| Formula | System | Functional | Remark | Result |
|---|---|---|---|---|
| α-cristobalite SiO2(101) with 4.9 single silanols per nm² | C atom (in a molecule with no bond to the surface; bonded to O and 2 C; one of 2 alike) of intact adsorbed 2,2,6,6-tetramethyl-3,5-heptanedione (enol), coverage 0.61 per nm² | r²SCAN ΔSCF on r²SCAN+rVV10 geometries | not checked against measurements | core-level C 1s binding-energy shift (relative to C bonded to O and 2 C in gaseous Hthd, a mean over 2 such atoms) 0.45 eV; initial-state part of the C 1s shift (relative to C bonded to O and 2 C in gaseous Hthd, a mean over 2 such atoms) 1.14 eV; final-state (screening) part of the C 1s shift (relative to C bonded to O and 2 C in gaseous Hthd, a mean over 2 such atoms) -0.69 eV |
| bare Ru(0001) | C atom (in C4H12N2Ti; bonded to 3 H and N; one of 4 alike) of the adsorbed product of the step Ti(NMe2)3* → Ti(NMe2)2* + NMe2* (earlier: Ti(NMe2)4 dissociates at its bond to NMe2), coverage 0.99 per nm² | PBEsol ΔSCF on r²SCAN+rVV10 geometries | not checked against measurements; the product may have lower forms | core-level C 1s binding-energy shift (relative to C bonded to 3 H and N in gaseous Ti(NMe2)4, a mean over 8 such atoms, after adding the adsorbate-free surface's work function) -0.34 eV |
| pristine Cu$_{2}$O(111) | C atom (in C2F3O2; bonded to 2 O and C) of reacted CF3COOH (split into C2F3O2 (on Cu) and H (on O)), adsorbed at a surface density of 0.81 × 10¹⁴ per cm² | PBEsol ΔSCF on r²SCAN+rVV10 geometries | not checked against measurements; another termination may be more stable; the surface is metastable, as it has a lower form; includes a rearrangement of the slab; other products may be lower; less sure, as electrons probably drifted into a level that the hole pulls down | ΔE$_{B}$(C 1s) relative to C coordinated by 2 O and one C in CF$_{3}$COOH gas -3.30 eV |
| Si$_{0.5}$Ge$_{0.5}$(100) slab with one Si-bound OH and one Ge-bound H per dimer, alternating between the two sides of the row | C atom (in C2H4; bonded to 2 H and C, and to Si of the surface) of reacted C2H4 (inserted into a surface Ge-Si bond), adsorbed at a surface density of 0.82 × 10¹⁴ per cm² | PBEsol ΔSCF on r²SCAN+rVV10 geometries | not checked against measurements; one random arrangement of the alloy; other products may be lower | ΔE$_{B}$(C 1s) relative to C coordinated by 2 H and one C in C$_{2}$H$_{4}$ gas -2.44 eV |
| bare TiO$_{2}$ anatase (101) surface | C atom (bonded to 3 H and Si; one of 3 alike) of intact adsorbed SiMe3Cl, adsorbed at a surface density of 0.86 × 10¹⁴ per cm² | HSE06 ΔSCF on r²SCAN+rVV10 geometries | not checked against measurements; at best metastable, as a reacted form is lower | C 1s binding energy minus that of C bonded to 3 H and one Si in Si(CH3)3Cl gas -0.02 eV |
| pristine AlN(10$\bar{1}$0) | C atom (in C6H14N; bonded to 3 H and C; C-C 1.53 Å; one of 2 alike) of the adsorbed product of the step SiH3(NiPr2) → SiH3* + NiPr2*, adsorbed at a surface density of 1.08 × 10¹⁴ per cm² | r²SCAN ΔSCF on r²SCAN+rVV10 geometries | not checked against measurements; the product may have lower forms | ΔE$_{B}$(C 1s) relative to C coordinated by 3 H and one C in SiH$_{3}$(NiPr$_{2}$) gas -0.29 eV; C 1s chemical shift in the initial-state approximation, referenced to carbon bonded to 3 H and one C in the free SiH$_{3}$(NiPr$_{2}$) molecule 1.30 eV; core-hole screening contribution to the C 1s binding energy shift with respect to C bound to 3 H and another C in gaseous SiH$_{3}$(NiPr$_{2}$) -1.59 eV |
| bare Pt(111) | C atom (in CH3Ga; bonded to 3 H and Ga) of reacted GaMe3 (split into CH3Ga (on Pt) and 2 × CH3 (on Pt)), coverage 0.94 per nm² | RPBE ΔSCF on r²SCAN+rVV10 geometries | not checked against measurements; other products may be lower | work-function-corrected C 1s BE shift (adsorbate-free surface Φ added) relative to C coordinated to 3 H and one Ga in trimethylgallium (TMG) vapor -0.34 eV |
| pristine GaN(10$\bar{1}$0) | C atom (in C4H10AlO; bonded to H, O and 2 C) of reacted AlMe2(OiPr) (split into C4H10AlO (on Ga and N) and CH3 (on Ga)), adsorbed at a surface density of 1.01 × 10¹⁴ per cm² | PBEsol ΔSCF on r²SCAN+rVV10 geometries | not checked against measurements; other products may be lower | C 1s XPS chemical shift vs. C bonded to H, O and 2 C in gaseous dimethylaluminium isopropoxide -0.30 eV |